First-principles data

orthorhombic iron tungstate (FeWO$_{4}$) (Pbcn) by r²SCAN+U => avg. Bader charge (Fe) 1.55 e, avg. Bader charge (W) 3.17 e, avg. Bader charge (O) -1.18 e
hexagonal AgS$_{2}$V (P$\bar{6}$m2) by DFT (r2SCAN) => avg. Bader charge (Ag) 0.30 e, avg. Bader charge (V) 1.44 e, avg. Bader charge (S) -0.87 e
monoclinic CoK$_{2}$O$_{6}$Se$_{2}$ (C2/m) by r²SCAN+U => avg. Bader charge (K) 0.87 e, avg. Bader charge (Co) 1.43 e, avg. Bader charge (Se) 1.98 e, avg. Bader charge (O) -1.19 e
hexagonal Ba$_{2}$Ga$_{7}$Pt$_{12}$ (P$\bar{6}$) by DFT (r2SCAN) => avg. Bader charge (Ba) 1.30 e, avg. Bader charge (Pt) -0.66 e, avg. Bader charge (Ga) 0.76 e
orthorhombic Pd$_{2}$Ti$_{3}$Zn (Pmmm) by DFT (r2SCAN) => avg. Bader charge (Ti) 1.16 e, avg. Bader charge (Pd) -1.33 e, avg. Bader charge (Zn) -0.82 e
Y2MnPdC (P4/mmm) by DFT (r2SCAN) => avg. Bader charge (Y) 1.72 e, avg. Bader charge (Mn) 0.36 e, avg. Bader charge (Pd) -1.76 e, avg. Bader charge (C) -2.03 e
ZrCoGe (P-62m) by DFT (r2SCAN) => avg. Bader charge (Zr) 1.55 e, avg. Bader charge (Co) -0.35 e, avg. Bader charge (Ge) -1.21 e
orthorhombic AgAuSrZn$_{2}$ (Imm2) by DFT (r2SCAN) => avg. Bader charge (Sr) 1.43 e, avg. Bader charge (Ag) -0.34 e, avg. Bader charge (Au) -1.04 e, avg. Bader charge (Zn) -0.02 e
Y₂MnIr₄Ge₃ (P-4m2) by DFT (r2SCAN) => avg. Bader charge (Y) 1.84 e, avg. Bader charge (Mn) 0.74 e, avg. Bader charge (Ir) -1.28 e, avg. Bader charge (Ge) 0.24 e
orthorhombic BCo$_{2}$Fe$_{2}$Y (Cmm2) by DFT (r2SCAN) => avg. Bader charge (Y) 1.66 e, avg. Bader charge (Fe) -0.12 e, avg. Bader charge (Co) -0.35 e, avg. Bader charge (B) -0.72 e
tetragonal Fe$_{5}$TaTi$_{4}$ (P4/mmm) by DFT (r2SCAN) => avg. Bader charge (Ti) 1.29 e, avg. Bader charge (Ta) 0.81 e, avg. Bader charge (Fe) -1.20 e
tetragonal NSc$_{3}$Si (P4/mbm) by DFT (r2SCAN) => avg. Bader charge (Sc) 1.49 e, avg. Bader charge (Si) -2.45 e, avg. Bader charge (N) -2.04 e